Calculated properties

With RPBE ΔSCF on r2SCAN+rVV10 geometries, we obtain for a surface Ni atom (bonded to 6 Al and 4 Ni, and to Si and I of the adsorbate; 0.1 Å above the adsorbate-free surface's top heavy atom) beside reacted SiI4 (split into Si (on Al and Ni) and 4 × I (on Al and Ni)) on clean NiAl(110) surface (coverage = 1.08/nm2) (remark: its lab check passed, but had no case like this; other products may be lower) a Ni 2p3/2 binding energy (referenced to the Fermi level, calibrated to one measured line) of 852.84 eV and a Ni 2p3/2 binding energy shift relative to the substrate peak of -0.04 eV.

Calculations on a surface Ni atom (bonded to 4 Si, and to O of the adsorbate; 0.1 Å above the adsorbate-free surface's top heavy atom) beside intact adsorbed RuO4 on clean NiSi(010) surface (indexed in Pnma with b as the shortest axis) (coverage = 0.89/nm2) with RPBE ΔSCF on r2SCAN+rVV10 geometries (remark: its lab check passed, but had no case like this; the thin slab distorts; the surface is metastable, as it has a lower form; partly dissociated, with a bond stretched by over 18%; its calibration, in a metal, may not carry over; at best metastable, as a reacted form is lower) yield a Ni 2p3/2 binding energy (referenced to the Fermi level, calibrated to one measured line) of 853.28 eV.